Simulation summary

| Crystal | Symmetry | System | Functional | Result |
|---|---|---|---|---|
| Cs4Te3Se | Pm | - | r2SCAN meta-GGA | median optical transition energy E_med 5.177 eV |
| Cu2BiSbS2Cl4 | Amm2 | - | r2SCAN meta-GGA | median optical transition energy E_med 4.767 eV |
| α-Ga2O3 | - | - | mTASK | median optical transition energy E_med 12.49 eV |
| Li2CdSiSe4 | Pmn2_1 | - | DFT (PBEsol) | median optical transition energy E_med 5.500 eV |
| Ag2CaSiS4 | Pmn2_1 | +3% biaxial strain in the (001) plane | SCAN | median optical transition energy E_med 6.204 eV |
| Zn5CuSiO8 | Immm | - | r2SCAN meta-GGA | median optical transition energy E_med 7.347 eV |
| AgYF4 | P4/mmm | - | DFT (PBEsol) | median optical transition energy E_med 11.06 eV |
| SrCuSeF | P4/nmm | -0.75% biaxial strain in the (001) plane | DFT (PBEsol) | median optical transition energy E_med 5.155 eV; E_strained − E_unstrained 0.795 meV/atom; average in-plane stress (tensile positive) -0.804 GPa |